DFT results

When rocksalt SnAs (Fm-3m, #225) is calculated with r2SCAN+D3(BJ), the N(E) within ~0.2 eV of EF is 0.297 states/eV per atom and the average Fermi velocity is 15.49 10⁵ m/s.
When a thin film exposing the (0001) face of In3Ag2 (about 12 Å thick, with tin in place of the outermost indium) is calculated with WC (remark: doubtful), the N(E) within ~0.2 eV of EF is 0.304 states/eV per atom.
We ran PBEsol on a (110) film of Li (about 7 Å thick) and found that its N(E) within ~0.2 eV of EF is 0.526 states/eV per atom.
We ran LDA on the (100) facet of VTa (Cmmm, #65) (thickness t = 8.0 Å) and found that its N(E) within ~0.2 eV of EF is 1.168 states/eV per atom.
When CuNi (C2/m, #12) is calculated with vdW-DF-C09, the N(E) within ~0.2 eV of EF is 1.096 states/eV per atom, the average Fermi velocity is 2.309 10⁵ m/s and the max. atomic spin moment ms is 0.044 Bohr magnetons.
We ran PBE on a thin film exposing the (110) face of Au2La (about 8 Å thick, with indium in place of the outermost gold) and found that its N(E) within ~0.2 eV of EF is 0.976 states/eV per atom.
When the (100) facet of Al4CuRu (I422, #97) (thickness t = 12.0 Å) is calculated with LDA, the N(E) within ~0.2 eV of EF is 0.515 states/eV per atom.
When the (101) facet of AuNa2 (I4/mcm, #140) (thickness t = 6.5 Å) is calculated with LDA, the N(E) within ~0.2 eV of EF is 0.323 states/eV per atom.
When δ-WN is calculated with r2SCAN, the N(E) within ~0.2 eV of EF is 0.481 states/eV per atom and the average Fermi velocity is 7.433 10⁵ m/s.
When the (100) facet of NiIrSi2 (Pmn2_1, #31) (thickness t = 7.0 Å) is calculated with LDA, the N(E) within ~0.2 eV of EF is 0.513 states/eV per atom.
We ran r2SCAN on the (100) facet of IrTe2 (C2/m, #12) (thickness t = 10.1 Å) and found that its N(E) within ~0.2 eV of EF is 0.480 states/eV per atom.
We ran PBE on the (110) facet of Ti2HfN2O (I4mm, #107) (thickness t = 6.5 Å) and found that its N(E) within ~0.2 eV of EF is 0.470 states/eV per atom.
We ran PBE on the (001) facet of CuAl (C2/m, #12) (thickness t = 13.0 Å) and found that its N(E) within ~0.2 eV of EF is 0.262 states/eV per atom.
We ran LDA on B1 InN (remark: doubtful) and found that its N(E) within ~0.2 eV of EF is 0.030 states/eV per atom.
We ran r2SCAN on the (110) facet of PdFeMnSi (F-43m, #216) (thickness t = 4.1 Å) and found that its N(E) within ~0.2 eV of EF is 0.576 states/eV per atom, its spin polarisation in the vicinity of the Fermi level is -33.77 % and its max. atomic spin moment ms is 3.794 Bohr magnetons.
When Al2AgNiRu (I4mm, #107) is calculated with PBE, the N(E) within ~0.2 eV of EF is 0.385 states/eV per atom.
We ran r2SCAN on SnC (P3m1, #156) and found that its N(E) within ~0.2 eV of EF is 0.063 states/eV per atom.
When NiFeMn (P3m1, #156) is calculated with PBEsol, the N(E) within ~0.2 eV of EF is 1.301 states/eV per atom and the average Fermi velocity is 2.778 10⁵ m/s.
We ran LDA on the (11-20) surface of BaPtZnGa (R3m) (4.4 Å film) and found that its N(E) within ~0.2 eV of EF is 0.686 states/eV per atom.
We ran PBEsol on the (001) facet of AlPd (P2_13, #198) (thickness t = 9.8 Å) and found that its N(E) within ~0.2 eV of EF is 0.323 states/eV per atom.
When the (100) facet of WNbSi4 (Cmmm, #65) (thickness t = 4.6 Å) is calculated with r2SCAN, the N(E) within ~0.2 eV of EF is 0.555 states/eV per atom.
When the (10-10) facet of Cu5W (P6_322, #182) (thickness t = 7.7 Å) is calculated with PBEsol, the N(E) within ~0.2 eV of EF is 0.826 states/eV per atom.
We ran PBE on the (11-20) facet of MoZr3N4 (P-6m2, #187) (thickness t = 7.8 Å) and found that its N(E) within ~0.2 eV of EF is 0.620 states/eV per atom.
When W2Ta (P-3m1) is calculated with PBEsol, the N(E) within ~0.2 eV of EF is 0.446 states/eV per atom and the average Fermi velocity is 7.235 10⁵ m/s.